Computed values

NiZr₃Si₂ (space group #62)
functional: r2SCAN
mean interband ε2 from 800 to 2500 nm: 36

InRbH₂ (space group #62)
functional: r2SCAN
volume: 22 Å³ per atom

Ni₂HoB₂ (space group #15)
functional: r2SCAN
interband ε2 (0.5 eV): 57
interband ε2 (0.75 eV): 42
interband ε2 (1 eV): 32
interband ε2 (1.25 eV): 22
interband ε2 (1.5 eV): 22
interband ε2 (2 eV): 15

AgHg2AlSe4 (space group I-42m)
functional: r2SCAN+rVV10
bulk modulus: 56 GPa

AuPd₃Te₆ (space group #146)
functional: r2SCAN+rVV10
unscreened plasma energy of free electrons: 3.64 eV
least unscreened plasma energy over polarisations: 3.53 eV
lowest plasmon: 16.91 eV
plasmonic quality −ε1/ε2 at 633 nm: 0.29
sunlight absorbed by an opaque piece: 34 %
daylight through a 10 nm film: 23 %

AuPt₃Ni₂ (space group #123)
functional: r2SCAN
remark: metallic, and in good metals electrons carry most of the heat
bulk over shear modulus: 3.27
longitudinal sound speed: 4.20 km/s
transverse sound speed: 1.96 km/s
mean sound speed: 2.21 km/s
Debye temperature: 271 K
minimum lattice thermal conductivity: 0.77 W/(m K)

ScY₄P₅ (space group #87)
functional: r2SCAN
nearest neighbours (Sc–P): 2.73 Å
nearest neighbours (Y–P): 2.80 Å

La3SeS3 (space group R-3)
functional: r2SCAN+rVV10
bulk modulus: 70 GPa

HfFeSr₂O₆ (space group #123)
functional: r2SCAN+U
volume: 13 Å³ per atom

CeB₄O₈H₂Cl (space group #9)
functional: r2SCAN+U
elastic constant (C11): 210 GPa
elastic constant (C12): 40.5 GPa
elastic constant (C13): 34.6 GPa
elastic constant (C22): 211 GPa
elastic constant (C23): 38.4 GPa
elastic constant (C33): 120 GPa

BaCaPtSi3 (space group Fmmm)
functional: r2SCAN
interband ε2 (3 eV): 11
interband ε2 (5 eV): 6.2

NaCoHfS3 (space group P21/m)
functional: r2SCAN shifted to the HSE06 gap
calculated onset above band gap: 0.19 eV
onset of direct absorption at 10 per μm: 1.29 eV
direct absorption at 589 nm: 12 per μm
efficiency of an ideal solar cell 0.5 μm thick by direct absorption: 26.7 %

Mg3Pt12Ga (space group P4/mmm)
functional: r2SCAN
electrons per atom (filled shells, Pt 5d): 9.0
band centre from the Fermi level (filled shells, Pt 5d): -3.35 eV
electrons per atom (filled shells, Ga 4s): 1.3
band centre from the Fermi level (filled shells, Ga 4s): -6.65 eV
electrons per atom (filled shells, Ga 4p): 2.2
band centre from the Fermi level (filled shells, Ga 4p): -4.95 eV

Cr₂MnTl₂Te₆ (space group #12)
functional: r2SCAN+rVV10
volume: 29 Å³ per atom

C₁₆H₁₀O₅ (space group #7)
functional: r2SCAN+rVV10 shifted to the HSE06 gap
refractive index at 589 nm (perpendicular to the bc plane): 1.67
refractive index at 589 nm (along c): 1.89
refractive index at 589 nm (along b): 1.92

RbMn(SO4)2 (space group C2/m)
functional: r2SCAN+U
nearest neighbours (S–O): 1.45 Å
nearest neighbours (Mn–O): 1.95 Å
nearest neighbours (Rb–O): 3.01 Å

C7H14CdN2O11P2 (space group P-1)
functional: r2SCAN+rVV10
nearest neighbours (P–O): 1.51 Å
nearest neighbours (Cd–O): 2.25 Å

PaPd₂K₂S₄ (space group #12)
functional: r2SCAN
states at Fermi level with spin-orbit coupling: 0.18 per eV per atom

AgPdSc (space group #63)
functional: r2SCAN
states at the Fermi level per eV per atom of its element (Sc 3d): 0.75
states at the Fermi level per eV per atom of its element (Pd 4d): 0.088
states at the Fermi level per eV per atom of its element (Ag 4d): 0.037

In₂RaPo₄ (space group #97)
functional: r2SCAN shifted to the HSE06 gap + SOC
calculated onset above band gap: 0.85 eV
onset of direct absorption at 10 per μm: 1.59 eV
direct absorption at 589 nm: 32 per μm
efficiency of an ideal solar cell 0.5 μm thick by direct absorption: 2.6 %

NbUCaO₆ (space group #163)
functional: r2SCAN+U
formation energy: -3.3 eV per atom

YTiTaO₆ (yttrium titanium tantalate) (space group #163)
functional: r2SCAN shifted to the HSE06 gap
refractive index at 589 nm (across c): 2.18
refractive index at 589 nm (along c): 2.04

InY₂P (space group #166)
functional: r2SCAN+rVV10
field gradient Vzz (P): 0.50 ×10²¹ V/m²
field gradient's asymmetry (P): 0.00

GaPtSrGe₂ (space group #119)
functional: r2SCAN
plasma frequency: 4.28 eV
rms Fermi velocity: 7.43 ×10⁵ m/s
resistivity times mean free path: 20.8 ×10⁻¹⁶ Ω m²
lowest plasma frequency: 3.13 eV
highest plasma frequency: 4.75 eV
resistivity times mean free path along best axis: 17.4 ×10⁻¹⁶ Ω m²